Simulation summary

PET-OMat-S (machine-learned potential) gives VReS2Te2 (space group No. 187) (remark: doubtful: it includes the strain energy of another functional's geometry) a heat of formation of -0.3 eV atom⁻¹.
PBE predicts that YGaP2 (space group P-4m2) has a ρ of 3.527 g/cm^3, an average nearest-neighbour interatomic distance of 2.509 angstrom, a cell length a of 4.106 angstrom, a c-axis length of 6.160 angstrom and an average Y-site bond length (4 nearest neighbors) of 2.699 angstrom.